Na2CuScF7 [Pnma] (at 300 K) was studied in DFT-r2SCAN, where its lattice thermal conductivity (a) equals 1.4 W/(m K), its lattice thermal conductivity (b) equals 1.5 W/(m K) and its lattice thermal conductivity (c) equals 1.3 W/(m K).

BiPtSbO6 [P-31c] (at T = 300 K) was studied in DFT-r2SCAN, where its lattice thermal conductivity (a) equals 8.8 W/(m K), its lattice thermal conductivity (b) equals 8.8 W/(m K) and its lattice thermal conductivity (c) equals 6.2 W/(m K).

Co2TeO3 [C2/c] (at T = 300 K) was studied in r2SCAN+U, where its lattice thermal conductivity (a) equals 8.3 W/(m K), its lattice thermal conductivity (b) equals 2.9 W/(m K) and its lattice thermal conductivity (c) equals 5.2 W/(m K).

Within DFT-r2SCAN, Ho3CuGeS7 [P6_3] (at T = 600 K) is found to have a lattice thermal conductivity (a) of 0.99 W/(m K), a lattice thermal conductivity (b) of 0.99 W/(m K) and a lattice thermal conductivity (c) of 1.1 W/(m K).